First-principles data

Calculations on Mg2Y6Ga3Si [I4mm] (-0.8% biaxial strain in the (001) plane) with MACE-MPA-0 (machine-learned potential) (remark: without LO-TO splitting) yield a highest zone-center phonon of 211 cm-1.

With r2SCAN meta-GGA, we obtain for hexagonal InVSe₂ [P6̄m2] (+2.25% shear strain between [0001] and [1-100]) (remark: without LO-TO splitting) a highest zone-center phonon of 378 cm-1.